At the r²SCAN+rVV10 level, one N2 molecule on free-standing monolayer 1H-MoS2 with a hole of one ring (three Mo and three S columns) (chemisorbed) (remark: one such state, which may not be the lowest) shows a max. atomic displacement (sheet) of 0.13 Å, a total spin magnetic moment of 0.00 μB, a maximum magnitude of an atomic moment opposed to the main moment, PAW-sphere integrated of 0.66 μB and a m_max in the PAW sphere of 0.66 μB.
At the r²SCAN+rVV10 level, one N2 molecule on free-standing graphene with a divacancy (physisorbed configuration) (remark: the molecule can also react with the sheet) shows a max. atomic displacement (sheet) of 0.01 Å and a total spin magnetic moment of 0.00 μB.